{"formula": "amorphous In-Zn oxide (In:Zn = 1:2)", "case": "Zn atom (bonded to 4 O; 3.24 Å from the defect) at interstitial H (charge -1; as H on metal; nearest metals In at 1.9 Å, In at 1.9 Å, In at 3.1 Å, Zn at 3.1 Å and Zn at 3.2 Å)", "xc": "LAK on r²SCAN geometries", "remark": "such values missed their lab check; a learned potential made the glass; usually not the lowest form at this charge", "QCC C_Q for Zn-67 [MHz]": -19.2}
{"formula": "amorphous In-Ga-Zn oxide (In:Ga:Zn = 4:1:1)", "case": "Zn atom (bonded to 4 O; to 5 O without the defect; 1.90 Å from the defect) at an O vacancy (charge 0; the missing O was bonded to 3 In and 1 Zn; nearest metals Zn at 1.9 Å, In at 2.0 Å, In at 2.1 Å, In at 2.3 Å and In at 3.7 Å)", "xc": "LAK on r²SCAN geometries", "remark": "such values missed their lab check; a learned potential made the glass; it may ionize in a larger cell; the sign means little, as η is near 1", "QCC C_Q for Zn-67 [MHz]": 24.7}
{"formula": "amorphous phase of In-Ga-Zn-O with 3:1:1 cation stoichiometry", "case": "Zn atom (bonded to 4 O; 2.77 Å from the defect) at an O vacancy (charge 0; the missing O was bonded to 1 In and 3 Zn; nearest metals In at 1.2 Å, Zn at 2.0 Å, Zn at 2.4 Å, Zn at 2.8 Å and Zn at 3.3 Å)", "xc": "HSE06 on r²SCAN geometries", "remark": "such values missed their lab check; a learned potential made the glass", "QCC C_Q for Zn-67 [MHz]": 26.7}
{"formula": "InGaZnO4 (amorphous)", "case": "Zn atom (bonded to 3 O and 1 H; to 4 O without the defect; 1.88 Å from the defect) at an O vacancy holding one H (charge +1; as H on metal; the missing O was bonded to 2 In and 2 Zn; nearest metals In at 2.0 Å, Zn at 2.2 Å, Zn at 2.2 Å, In at 2.6 Å and Zn at 3.2 Å)", "xc": "LAK on r²SCAN geometries", "remark": "such values missed their lab check; a learned potential made the glass", "QCC C_Q for Zn-67 [MHz]": 32.3}